Calculated properties

r²SCAN + spin-orbit coupling predicts that As1 Ba1 O6 Rh1 (space group P312, no. 149) has an orbital moments (spins along [−0.02 0 1], Rh) of 0.008 μB, an orbital moments (spins along [1 0 0.01], Rh) of 0.051 μB and an orbital moments (spins along [1 0 0.01], O) of 0.005 μB.
DD-RSH-CAM gives a tellurium interstitial (Te_i) in Lu1 Te2 Tl1 (space group R-3m, no. 166) (remark: further charges may be stable) a transition level above valence band (0/-2) of 0.67 eV and a transition level below conduction band (0/-2) of 0.32 eV.
r²SCAN + spin-orbit coupling predicts that Co1 Pd1 Rh6 (space group C2/m, no. 12) has a magnetic anisotropy constant of 0.33 MJ/m³.
r²SCAN predicts that Ca5Si2O8(SO4) (space group Pnma) has a hole Frohlich coupling of 13.4.
HSE06 + spin-orbit coupling predicts that free holes in Mo1 Se2 Te4 W2 (space group P3m1, no. 156) has a highest power factor over relaxation time (with a coefficient of at least 100 microvolt per K, 900 K) of 5.6 ×10¹⁰ W/(m K² s).
r²SCAN with HSE06's shift gives amorphous As17Se55Te28 a computed Tauc gap of 1.165 eV and a refractive index at 1550 nm of 3.144.
r²SCAN + spin-orbit coupling predicts that free holes in Ta3AlC2 MAX phase (remark: The undoped crystal's own electrons and holes change the coefficient by 10 μV/K or more up to 10²⁰ per cm³ at 300 K, up to 10²¹ at 600 K and up to 10²¹ at 900 K, and the second set's often at heavier doping and lower temperature too. Those values, of which some even have their sign reversed, hang on the overlap, and on giving electrons and holes the same relaxation time. r2SCAN can close a real gap. HSE06 gives these bands no gap) has a highest power factor over relaxation time (300 K) of 12 ×10¹⁰ W/(m K² s), a highest power factor over relaxation time (600 K) of 31 ×10¹⁰ W/(m K² s) and a highest power factor over relaxation time (900 K) of 29 ×10¹⁰ W/(m K² s).
r²SCAN + spin-orbit coupling gives conduction electrons in anti-Ruddlesden-Popper Ba4Bi2O (remark: The undoped crystal's own electrons and holes change the coefficient by 10 μV/K or more up to 10¹⁸ per cm³ at 600 K and up to 10¹⁹ at 900 K, and the second set's often at heavier doping and lower temperature too. Those values hang on the gap, and on giving electrons and holes the same relaxation time. r2SCAN usually makes a gap too narrow. HSE06 gives these bands a gap of 0.48 eV) a highest power factor over relaxation time (with a coefficient of at least 100 microvolt per K, 900 K) of 29 ×10¹⁰ W/(m K² s).
r²SCAN predicts that Au-197 Mossbauer data on Al1 Au1 Pd1 (space group P-1, no. 2) has a quadrupole splitting (Au) of -1.36 mm/s, a field gradient Vzz (Au) of -11.9 ×10²¹ V/m² and a field gradient's asymmetry (Au) of 0.72.
GW (G₀W₀@r²SCAN) predicts that Ag2O3 (silver(III) oxide) (space group Fdd2, no. 43) has a computed band gap of 1.18 eV.
r²SCAN with HSE06 band edges gives interstitial Ga in MgGaF5 (space group C2221) (remark: further charges may be stable) a transition level above valence band (+3/+1) of 5.43 eV and a transition level below conduction band (+3/+1) of 2.90 eV.
r²SCAN gives SrPdSbO6 (space group P312) a spin wave stiffness of 388 meV Å² and an exchange stiffness of 1.2 pJ/m.
HSE06 predicts that interstitial As in Ga4AsP3 (space group P-43m) (remark: further charges may be stable) has a transition level above valence band (+1/-1) of 1.15 eV and a transition level below conduction band (+1/-1) of 0.79 eV.
r²SCAN gives Sc2C (discandium carbide) (space group P-3m1, no. 164) (remark: The state that began with all its spins parallel has moments of quite other sizes, and lies 26 meV per spin above this order in r2SCAN, which is far more than in the model. So its spins don't follow the model, and none of these values can be relied on) a Neel temperature of 106 K, a mean field temperature of 122 K, a Curie Weiss temperature of 37 K and a magnon bandwidth of 345 meV.
r²SCAN gives Au-197 Mossbauer data on Au1 Nb1 V1 (space group P-1, no. 2) a quadrupole splitting (Au) of 1.61 mm/s, a field gradient Vzz (Au) of 13.6 ×10²¹ V/m² and a field gradient's asymmetry (Au) of 0.86.
r²SCAN predicts that Al2 Ca8 Zn1 (space group C2/m, no. 12) has a field gradient Vzz (Zn) of -0.31 ×10²¹ V/m², a field gradient's asymmetry (Zn) of 0.77, a quadrupole coupling size (Zn) of 0.915 MHz, a highest NQR line (Zn) of 0.252 MHz, a field gradient Vzz (Al) of -1.29 ×10²¹ V/m² and a field gradient's asymmetry (Al) of 0.80.
r²SCAN gives Cu1 La2 Y1 (space group P4mm, no. 99) a field gradient Vzz (Y) of 4.03 ×10²¹ V/m², a field gradient Vzz (Cu) of -1.19 ×10²¹ V/m², a field gradient's asymmetry (Cu) of 0.00, a quadrupole coupling size (Cu) of 6.36 MHz and a highest NQR line (Cu) of 3.18 MHz.
r²SCAN + spin-orbit coupling gives Bi4 Te7 V1 (space group P-3m1, no. 164) an orbital moments (spins along a, V) of -0.037 μB.
r²SCAN predicts that As1 Si2 Sr5 (space group I4/mcm, no. 140) has a nearest neighbours (Si–Si) of 2.51 Å, a nearest neighbours (Sr–Si) of 3.23 Å and a nearest neighbours (Sr–As) of 3.42 Å.
HSE06 predicts that a ZnGeP2 (101) [I-42d]/CuGaS2 (101) [I-42d] stack, fit 2 (remark: this method missed its lab check) has a valence offset (film less substrate) of 0.24 eV and a conduction offset (film less substrate) of -0.08 eV.
r²SCAN+rVV10 gives P-62m TaN(11-20) on Fm-3m LaSe(100) a contact potential of 2.91 eV.
r²SCAN+rVV10 predicts that Ir-193 Mossbauer data on Ir1 Pt1 Te3 (space group R-3m, no. 166) has a quadrupole splitting (Ir) of 1.11 mm/s, a field gradient Vzz (Ir) of 7.22 ×10²¹ V/m² and a field gradient's asymmetry (Ir) of 0.00.
r²SCAN + spin-orbit coupling predicts that Co4 Ga8 Sc1 (space group I4/mmm, no. 139) has a magnetic anisotropy constant of 0.22 MJ/m³ and a magnetic anisotropy energy of 0.060 meV per magnetic atom.
GW (G₀W₀@r²SCAN) gives CuAl3As2Se2 (space group P-4m2) a computed band gap of 2.28 eV.
r²SCAN + spin-orbit coupling gives Co5 Fe1 Ni2 (space group I4/mmm, no. 139) an orbital moments (spins along c, Fe) of 0.051 μB and an orbital moments (spins along a, Fe) of 0.056 μB.
r²SCAN + spin-orbit coupling gives Sc3ZrCo (space group C2/m) an orbital moments (spins along [1 0 0.60], Zr) of -0.003 μB, an orbital moments (spins along [1 0 0.60], Co) of 0.049 μB and an orbital moments (spins along b, Zr) of 0.000 μB.
r²SCAN + spin-orbit coupling gives Y2Co15Al2 (space group R-3m) an orbital moments (spins along c, Y) of -0.015 μB, an orbital moments (spins along a, Y) of -0.017 μB and an orbital moments (spins along a, Al) of -0.003 μB.
r²SCAN gives Co1 Ir1 (space group Pnma, no. 62) a field gradient Vzz (Ir) of 2.88 ×10²¹ V/m² and a field gradient's asymmetry (Ir) of 0.14.
r²SCAN+U gives MnP2O6 (space group C2/c) (at 300 K) a median free path (heat carriers) of 2.8 nm and a median lifetime (heat carriers) of 1.8 ps.
r²SCAN+rVV10 gives C20H22F6S2Sb (space group P-1, no. 2) a nearest neighbours (C–H) of 1.08 Å, a nearest neighbours (C–C) of 1.38 Å, a nearest neighbours (C–S) of 1.70 Å and a nearest neighbours (Sb–F) of 1.89 Å.
r²SCAN gives a film of ZrCo2 on Si (110) an interface energy of -0.53 J/m².
r²SCAN gives Ir1 Nb1 Ni1 (space group P63/mmc, no. 194) a field gradient Vzz (Ir) of -24.9 ×10²¹ V/m², a field gradient's asymmetry (Ir) of 0.00, a quadrupole coupling size (Ir) of 492 MHz and a highest NQR line (Ir) of 246 MHz.